DFT results

crystal & symmetry & theory & index of refraction calculated with HSE06 & birefringence Δn calculated with HSE06 & experiment \\
\hline
NiMnIn2O6 & P21/c & HSE06, on the structure from r²SCAN+U, of the electrons alone, at long wavelengths & 2.392 & 0.057 & - \\
CaHgO2 & R-3m & HSE06, on the structure from r²SCANh, of the electrons alone, at long wavelengths & 1.913 & 0.259 & - \\
chalcopyrite MgSnAs2 & I-42d & HSE06, on the structure from r²SCAN+rVV10, of the electrons alone, at long wavelengths & 3.038 & 0.109 & - \\
Sc3AlO6 & R-3 & HSE06, on the structure from r²SCAN0, of the electrons alone, at long wavelengths & 1.935 & 0.016 & - \\
ScV2O6 & Cm & HSE06, on the structure from r²SCAN+U, of the electrons alone, at long wavelengths & 2.025 & 0.112 & - \\
2H-AgFeO2 & P63/mmc & HSE06, on the structure from r²SCAN+U, of the electrons alone, at long wavelengths & 2.474 & 0.132 & - \\
spinel ZnGa2O4 & Fd-3m & HSE06, on the structure from r²SCAN0, of the electrons alone, at long wavelengths & 1.901 & 0.000 & refractive index = 1.936 (spinel, single crystal, at 800 nm, ellipsometry) \\
C3O6N8 & P21212 & HSE06, on the structure from r²SCAN+rVV10, of the electrons alone, at long wavelengths & 1.631 & 0.129 & - \\
ZnAlSbTe & R3m & HSE06, on the structure from r²SCANh, of the electrons alone, at long wavelengths & 2.943 & 0.019 & - \\
rhombohedral BaTiO3 & R3m & HSE06, on the structure from r²SCAN, of the electrons alone, at long wavelengths & 2.203 & 0.101 & BaTiO3 (P4mm): refractive index = 2.365 (at 546 nm); BaTiO3 (phase not stated): size of the birefringence = 0.061 (single crystal, at 546 nm, melt-grown, ferroelectric phase) \\
SrV2O6 & Pnma & HSE06, on the structure from r²SCAN+U, of the electrons alone, at long wavelengths & 2.010 & 0.168 & - \\
Al2V4O9 & P-3c1 & HSE06, on the structure from r²SCAN, of the electrons alone, at long wavelengths & 2.211 & 0.077 & - \\
Li2TeO4 & P4122 & HSE06, on the structure from r²SCANh, of the electrons alone, at long wavelengths & 1.741 & 0.028 & - \\
Sr2NbN3 & C2/c & HSE06, on the structure from r²SCAN+rVV10, of the electrons alone, at long wavelengths & 2.302 & 0.065 & - \\
SnTe & Pnma & HSE06, on the structure from r²SCAN+rVV10, of the electrons alone, at long wavelengths & 4.393 & 0.667 & SnTe (Fm-3m): refractive index = 6.5 (at 1000 nm, 298 K) \\